Calculated properties

Formula & Symmetry & System & Method & Remark & Result \\
\hline
amorphous Ta60Si15N25 & - & melt-quenched, atoms at rest & r²SCAN + Kubo-Greenwood on PBEsol geometries & this method missed its lab check on glasses; a learned potential made the glass & ρ$_{res}$ 203 μΩ cm \\
WSi2 & I4/mmm & randomly placed interstitial O atoms, 3.2 per 100 lattice sites, atoms at rest, averaged over directions & r²SCAN + Kubo-Greenwood on PBEsol geometries & not checked against measurements; over 15% unsure, as the sampled cells differ; the extrapolation to zero broadening is over 20% unsure; the cells have too few levels near the Fermi level for a sure extrapolation; the host has few or slow carriers, so it may be off severalfold & ρ$_{0}$ 122 μΩ cm; ratio of residual resistivity ρ$_{0}$ to defect content 38 μΩ cm per % of sites \\
tantalum & No. 229 & random distribution of interstitial oxygen, 12.0 per 100 lattice sites, atoms at rest, averaged over directions & PBEsol + Kubo-Greenwood & not checked against measurements & ρ$_{0}$ 64.4 μΩ cm; ratio of residual resistivity ρ$_{0}$ to defect content 5.4 μΩ cm per % of sites \\
titanium disilicide & No. 70 & C randomly substituted for Si, 11.9 per 100 lattice sites, or 18% of the Si sites, atoms at rest, averaged over directions & LDA + Kubo-Greenwood on PBEsol geometries & not checked against measurements; the lattice partly rebuilt itself on relaxing & ρ$_{0}$ 165 μΩ cm; ratio of residual resistivity ρ$_{0}$ to defect content 14 μΩ cm per % of sites \\